zinc-blende ZnSe (space group F-43m) by GW (G₀W₀@LDA) -> calculated Eg^dir 2.018 eV [experiment: band gap 2.8 eV (0 K)]
Mg3ZnO4 (space group P4/mmm), under an applied pressure of 5 GPa by PBEsol -> calculated Eg^dir 3.739 eV
PbTiO3 (space group I4/mcm) by PBE0 -> calculated Eg^dir 3.662 eV
La2O2Te (space group I4/mmm) by PBE0 -> calculated Eg^dir 3.764 eV